{"compound": "polar o-ZrO₂ co-doped on the cation sublattice with La (3.12%) and Nb (3.12%)", "system": "stress-free, one quasi-random Zr30LaNbO64 cell", "method": "DFT (r2SCAN)", "mean static permittivity (at fixed strain)": 27.2, "static permittivity along the long axis a (at fixed strain)": 22.7, "static permittivity along b (at fixed strain)": 29.6, "static permittivity along the polar axis c (at fixed strain)": 29.4}
{"compound": "gas-phase reaction Co(tfac)3 → Co(tfac)2 + tfac", "system": "tfac: trifluoroacetylacetonato", "method": "r²SCAN-D4//PBE0-D3(BJ)", "remark": "not checked against measurements; the functionals disagree widely", "bond dissociation enthalpy at 298 K [kJ/mol]": 259.1}
{"compound": "Ca-Ta co-doped wurtzite AlN with 8.33% Ca and 4.17% Ta on the cation sites", "system": "stress-free, one quasi-random Al42Ca4Ta2N48 cell", "method": "hybrid DFT (HSE06)", "static permittivity perpendicular to c (at fixed strain)": 8.45, "static permittivity along c (at fixed strain)": 10.18}
{"compound": "an N dangling bond (backed by two Si) with added H near the interface of Si3N4 on Si(001)", "system": "0.7 Å into the Si from interface 1", "method": "hybrid DFT (HSE06)", "remark": "one site in one model; a lower structure may be missing; includes a wider rearrangement of the stack; this method missed its lab check", "binding energy (positive if bound) relative to interstitial H 4.3 Å into the amorphous Si3N4 (Fermi level at the VBM of Si) [eV]": 1.43}
{"compound": "the reaction CO2* → CO* + O* on Co/Si-terminated CoSi2(110)", "method": "rev-vdW-DF2", "C-O distance in the transition state (breaking bond) [Å]": 1.57, "magnitude of the transition state's imaginary frequency (rigid slab) [cm-1]": 356, "net Bader charge on the adsorbate in the transition state [e]": -1.27, "zero-point correction to the forward barrier [eV]": -0.06}
{"compound": "amorphous Al₂O₃ network", "system": "one He atom", "method": "PBE0-D3(BJ) on r²SCAN+rVV10 geometries", "remark": "not checked against measurements; a learned potential made the glass", "barrier to permeation (highest point of the easiest path through the glass, relative to the free gas, median over 5 cells) [eV]": 1.51, "barrier to diffusion (highest point of the easiest path through the glass, relative to the lowest site, median over 5 cells) [eV]": 1.35}
{"compound": "hydroxylated monoclinic ZrO₂(001) surface (7.5 bridging OH/nm²)", "system": "surface O atom (bonded to H and 2 Zr, and to Mo of the adsorbate; 0.1 Å above the adsorbate-free surface's top heavy atom) beside the adsorbed product of the step O-H* + MoO2Cl2 → O-MoO2Cl* + HCl, coverage 0.93 per nm²", "method": "r²SCAN+rVV10", "remark": "the product may have lower forms", "bond length O-H [Å]": 0.96, "shortest bond length O-Zr [Å]": 2.21, "longest bond length O-Zr [Å]": 2.39, "bond length O-Mo (to the adsorbate) [Å]": 2.22}
{"compound": "single gas-phase pair of neutral Rb and Y atoms", "system": "lowest electronic state found, relative to the separate atoms", "method": "scalar-relativistic ωB97M-V", "remark": "not checked against measurements", "interaction energy (2.2 Å apart) [eV]": 3.386, "interaction energy (2.4 Å apart) [eV]": 1.796, "interaction energy (2.6 Å apart) [eV]": 0.976, "interaction energy (2.8 Å apart) [eV]": 0.530, "interaction energy (3 Å apart) [eV]": 0.283, "interaction energy (3.25 Å apart) [eV]": 0.141}